## CsCaScF6 [Imma]
DFT-r2SCAN results
Cs 5p orbital occupancy per atom: 6.0
Cs 5p-band center vs. VBM (occupied states): -4.85 eV
Sc 3d orbital occupancy per atom: 1.0
Sc 3d-band center vs. VBM (occupied states): -2.24 eV
F 2p orbital occupancy per atom: 5.7
F 2p-band center vs. VBM (occupied states): -1.28 eV

## O₆PbSrTe [P3̄1c, #163]
DFT-r2SCAN results
average atomic basin volume of strontium from Bader analysis: 18.0 Å3
average atomic basin volume of lead from Bader analysis: 14.3 Å3
average atomic basin volume of tellurium from Bader analysis: 8.6 Å3
average atomic basin volume of oxygen from Bader analysis: 16.0 Å3

## Co₅Sc₄Ta [P4/mmm, #123]
DFT-r2SCAN results
D(EF) with spin-orbit interaction: 0.39 per eV per atom
atomisation energy per atom including spin-orbit effects: 4.96 eV/atom

## NaO₂Tb [I4₁/amd, #141]
DFT-r2SCAN results
electron density-of-states effective mass: 0.41 mₑ
effective conduction band density of states (300 K): 6.7e+18 cm^-3
energy difference between the first and second conduction bands: 0.06 eV
hole effective mass: 0.94 mₑ
hole DOS mass mdh: 7.9 mₑ
effective valence band density of states (300 K): 5.6e+20 cm^-3

## Cs3Mn2H9 [P63/mmc]
DFT-r2SCAN results
band gap pressure coefficient: -67.9 meV/GPa
calculated volume deformation potential of the band gap aV: 0.86 eV
calculated change in the smallest direct energy gap per unit volumetric strain: 0.58 eV
volume scaling exponent of the magnetic moment: 0.07
bulk modulus of elasticity: 12.6 GPa

## PbRb₂Te₂ [P2₁/c, #14]
r2SCAN+rVV10 results
calculated minimum vertical gap between the valence and conduction bands: 1.38 eV
calculated energy gap including spin-orbit interaction: 1.06 eV

## F₃OOs [Cmcm, #63]
r2SCAN+rVV10 results
electric field gradient Vzz at O: 8.39 ×10²¹ V/m²
η of the EFG at O: 0.41
modulus of the oxygen nuclear quadrupole coupling e²Qq/h: 5.19 MHz
highest nuclear quadrupole resonance frequency of oxygen: 1.51 MHz

## CrF₅Na₂ [C2/c, #15]
DFT-HSE06 results
calculated energy gap: 4.94 eV

## Ba2CaWO6 [C2/m]
DFT-r2SCAN results
modulus of the calcium nuclear quadrupole coupling e²Qq/h: 0.234 MHz
highest nuclear quadrupole resonance frequency of calcium: 0.046 MHz
electric field gradient Vzz at W: 0.68 ×10²¹ V/m²
η of the EFG at W: 0.44

## O₆SbTiYb [P312, #149]
DFT-r2SCAN results
average atomic basin volume of ytterbium from Bader analysis: 12.7 Å3
average atomic basin volume of titanium from Bader analysis: 6.8 Å3
average atomic basin volume of antimony from Bader analysis: 8.8 Å3
average atomic basin volume of oxygen from Bader analysis: 13.6 Å3

## Sn₈Sr [I4/mmm, #139]
DFT-r2SCAN results
free-carrier plasma frequency: 5.53 eV
Fermi-surface rms average of vF: 7.55 ×10⁵ m/s
λ × ρ0: 13.3 ×10⁻¹⁶ Ω m²
smallest principal plasma frequency: 5.00 eV
ħω_p (max): 6.47 eV
product of bulk resistivity and mean free path (ρ0λ) along the optimal axis: 10.3 ×10⁻¹⁶ Ω m²

## CV₃Zn₃ [Fd3̄m, #227]
DFT-r2SCAN results
average atomic basin volume of vanadium from Bader analysis: 10.5 Å3
average atomic basin volume of zinc from Bader analysis: 14.0 Å3
average atomic basin volume of carbon from Bader analysis: 11.5 Å3